r2SCAN gives Pd4FeMn3 (#10) ((001) in-plane biaxial strain of -1%) a density of states within about 0.2 eV of the Fermi level of 0.463 states/eV per atom, a spin polarisation near the Fermi level of -49.10 % and a largest spin moment on one atom of 4.041 μB.
BEEF-vdW gives Cu4MnS5 (#82) ((001) in-plane biaxial strain of -1%) a density of states within about 0.2 eV of the Fermi level of 0.494 states/eV per atom, a spin polarisation near the Fermi level of 32.57 % and a largest spin moment on one atom of 1.810 μB.
rVV10 predicts that VZrS3Se (#6) (ε_[010] = +0.75%, uniaxial) has a lattice constant a of 5.861 Å, a lattice constant b of 3.554 Å, a lattice constant c of 6.133 Å, a density of 4.125 g/cm³, a mean distance to the nearest neighbour of 2.471 Å and a shortest distance from V to its first shell of neighbours of 2.426 Å.
PBEsol gives Ga3AuSc2 (#156) an energy of formation of -0.7 eV per atom.
HISS predicts that AlAg7 (#2) has a calculated band gap of 0.0 eV.
BLYP predicts that Na2LaYS4 (P2/m) (on the lattice of Na2LaYSe4) has a calculated smallest direct gap of 2.644 eV.
HSE06 gives BaAuAgGe2 (I-4m2) (remark: doubtful: it includes the strain energy of another functional's geometry) an energy of formation of -0.4 eV per atom.
rigid-ion Morse (force field) predicts that Sn2CaSrO6 (#31) has a volume of 13 Å³ per atom.
r2SCAN predicts that CaRhFeAsP (Imm2) (+2.25% shear strain between [010] and [001]) has a density of states within about 0.2 eV of the Fermi level of 0.409 states/eV per atom, an energy relative to the unstrained cell of 0.898 meV/atom and a shear stress of 0.746 GPa.
r2SCAN predicts that Ni7W6 (#166) ((0001) in-plane biaxial strain of +1.5%) has a calculated band gap of 0.0 eV.
r2SCAN gives InPt2Y2 (#127) ((001) in-plane biaxial strain of +1.5%) (remark: doubtful) a density of states within about 0.2 eV of the Fermi level of 0.461 states/eV per atom and an energy relative to the unstrained cell of 4.764 meV/atom.
r2SCAN predicts that CrNb3Zr2 (#166) has an energy of formation of 0.1 eV per atom.
PET-MAD-S 1.6+D3(BJ) (machine-learned potential) gives Sn3ZrS4Se4 (P2/m) a lowest optical phonon at the zone centre (negative if imaginary) of 31.46 cm⁻¹.
r2SCAN gives Ga7P3As4 (#160) a lattice constant a of 3.941 Å, a lattice constant c of 67.60 Å, a density of 4.825 g/cm³ and a mean distance to the nearest neighbour of 2.398 Å.
SOGGA gives Ni9FeNb2 (#123) (at the lattice parameters of Zr2FeNi9) a net moment of 0.4 μB per atom.
PBE+U gives Mn3Fe4HgO12 (C2/m) a net moment of 0.2 μB per atom.
r2SCAN predicts that CdPb2SnS4 (C2/m) has an energy of formation of -0.6 eV per atom.
r2SCAN predicts that Al3Pt4La2Si (#115) has a density of states within about 0.2 eV of the Fermi level of 0.533 states/eV per atom.
r2SCAN predicts that CuZnBa4F12 (#12) has an energy of formation of -3.6 eV per atom.
r2SCAN gives Li2SnGeS4 (Cm) (-1% biaxial strain in the (100) plane) (remark: doubtful) a mean electron mass of 0.50 electron masses.
HSE06+D3 predicts that GeS2 (P42/nmc) (at 3 GPa) has a change in volume of -10.36 %.
LDA gives AuIrMnV (#47) (remark: doubtful; without LO-TO splitting) a top optical phonon of 241 cm⁻¹.
MACE-MPA-0 (machine-learned potential) predicts that PbCd2Se2Te (#156) (remark: without LO-TO splitting) has a top optical phonon of 149 cm⁻¹.
HISS predicts that Ag5Co6Nb (#65) has a calculated band gap of 0.0 eV.